First-principles data

compound & functional & remark & activation barrier from the adsorbed reactant [eV] \\
\hline
reaction Hf(CH3O)(MeCp)2(CH2)* → Hf(CH3O)(MeCp)2* + CH2* on Hf/N-terminated HfN(100) & RPBE//rev-vdW-DF2 & only an estimate, as no saddle converged & 1.33 \\